With r2SCAN, we obtain for CaPd3Sn2 (space group P6/mmm) an average QTAIM charge of Ca of 1.48 e, an average QTAIM charge of Pd of -0.68 e and an average QTAIM charge of Sn of 0.28 e.

Calculations on Ba₂NiTaO₆ (space group No. 225) with r2SCAN yield a mean-field estimate of the ordering temperature of 500 K and a Curie-Weiss temperature θCW of 497 K.

With r2SCAN, we obtain for ScNbRu₂ (space group No. 51) a formation energy per atom of -0.57 eV per atom.

With r2SCAN+SOC, we obtain for C₇H₃Cl₂N (space group No. 12) a r2SCAN-calculated gap including spin-orbit effects of 3.36 eV.

With r2SCAN+rVV10, we obtain for Li₂AgAsSe₄ (space group No. 82) a calculated VBM–CBM gap of 1.22 eV.

With r2SCAN, we obtain for MnCo₆Al₅ (space group No. 65) an elastic constant C11 of 365 GPa, an elastic constant C12 of 37.6 GPa, an elastic constant C13 of 122 GPa, an elastic constant C22 of 364 GPa, an elastic constant C23 of 118 GPa and an elastic constant C33 of 325 GPa.

Calculations on C8H7Cl2N3S (space group P-1) with r2SCAN+rVV10 yield a formation energy per atom of -0.04 eV per atom.

Calculations on ordered In₀.₇₅Al₀.₂₅ (space group No. 123) with r2SCAN yield an avg. Bader vol. (In) of 25.4 Å^3 and an avg. Bader vol. (Al) of 19.4 Å^3.

With r2SCAN, we obtain for SrCu₂In (space group No. 166) a NN Cu–In separation of 2.61 Å and a NN Sr–Cu separation of 3.03 Å.

Calculations on La3Pt4Al7 (space group C2/m) with r2SCAN yield a 5d-projected electron count per La site in the occupied bands of 2.3, a centroid of the occupied La 5d PDOS (EF = 0) of -2.77 eV, a 4f-projected electron count per La site in the occupied bands of 0.2, a centroid of the occupied La 4f PDOS (EF = 0) of -2.16 eV, a 5d-projected electron count per Pt site in the occupied bands of 9.0 and a centroid of the occupied Pt 5d PDOS (EF = 0) of -3.86 eV.

With HSE06, we obtain for AtCl₃ (space group No. 36) a calculated smallest direct band-gap energy Eg,dir of 2.32 eV, a calculated band gap with SOC of 2.43 eV and a calculated Eg^dir (with SOC) of 2.50 eV.

With r2SCAN, we obtain for LaMg11Ag (space group C2/m) a La 5d partial density of states at the Fermi level per eV per La atom of 1.31, a La 4f partial density of states at the Fermi level per eV per La atom of 0.086 and an Ag 4d partial density of states at the Fermi level per eV per Ag atom of 0.022.

Calculations on Ba2Pt3Ga5 (space group Ibam) with r2SCAN yield an ε1 at 633 nm of -6.5 and an imaginary permittivity ε″ at 633 nm of 15.

With r2SCAN, we obtain for Ti₂MoNi₉ (space group No. 123) a calculated VBM–CBM gap of 0.00 eV.

Calculations on Au₈Sn (space group No. 71) with r2SCAN yield a volume-normalized absorption cross section of a small nanosphere in water (400–700 nm) of 27 μm²/μm³ and a volume-normalized absorption cross section of a small nanosphere in water (700–1350 nm) of 1.9 μm²/μm³.

Calculations on Sc6NiCu5 (space group Cmmm) with r2SCAN yield a 450 nm reflectance of 32 %, a 550 nm reflectance of 36 %, a 633 nm reflectance of 45 % and a 650 nm reflectance of 48 %.

Calculations on YSn2Ge (space group P4/mmm) with r2SCAN yield a shear modulus G of 21.9 GPa, an elastic modulus of 59.2 GPa, a Poisson ratio (ν) of 0.35, a theoretical density of 6.93 g cm⁻³, a bulk modulus −V(∂P/∂V) of 67.1 GPa and a universal elastic anisotropy index of 1.0.

Calculations on HfTi₂Ni₂Pd₂As₄ (space group No. 6) with r2SCAN yield a Drude plasma frequency of 0.85 eV, a Fermi-surface rms average of vF of 1.60 ×10⁵ m/s, a ρ0λ product of 120 ×10⁻¹⁶ Ω m², a minimum plasma frequency of 0.52 eV, a plasma frequency along the direction where it is highest of 1.06 eV and an electrical resistivity times electron mean free path (ρ·λ) for transport along the best axis of 75.8 ×10⁻¹⁶ Ω m².

With r2SCAN, we obtain for PdCu₄Ga₄ (space group No. 139) a V/N of 13.5 Å³ per atom.

With r2SCAN+rVV10, we obtain for Ba₂YGeS₅ (space group No. 36) a formation energy per atom of -1.92 eV per atom.

Calculations on ScZrTa₂C₄ (space group No. 139) with r2SCAN yield an ε2 at 0.5 eV excluding the intraband (Drude) term of 13, an ε2 at 0.75 eV excluding the intraband (Drude) term of 8.1, an ε2 at 1 eV excluding the intraband (Drude) term of 6.7, an ε2 at 1.25 eV excluding the intraband (Drude) term of 8.8, an ε2 at 1.5 eV excluding the intraband (Drude) term of 9.6 and an ε2 at 2 eV excluding the intraband (Drude) term of 12.

With r2SCAN+rVV10, we obtain for La₅PdSe₄ (space group No. 139) an ε1 at 633 nm of 0.87 and an imaginary permittivity ε″ at 633 nm of 4.4.

Calculations on TlGdSiS₄ (space group No. 4) with r2SCAN+rVV10 yield a V/N of 24.4 Å³ per atom.

With r2SCAN+rVV10, we obtain for CsTlPb2Cl6 (space group Amm2) a me* of 0.43 m0.